DFT results

## diamond cubic Si, vanadium interstitial defect, charge +1, spin 2, about D2d symmetry, nucleus: Si with 4 Si at 2.35 to 2.36 Å, 5.95 Å from the atom with the most spin, mean of 8 alike
PBEsol on HSE06 geometries results
remark: the ground state is unsure; not a gapped ground state in this method; the isotropic part lacks core polarization
²⁹Si isotropic hyperfine coupling constant: -3.43 MHz
anisotropic HF interaction constant b for ²⁹Si (defined by A∥ = a + 2b): -0.20 MHz